Simulation summary

Calculations on GaAl2P2Sb [I-4m2] with r²SCAN+SOC yield a volume per atom of 23.2 Å3/atom.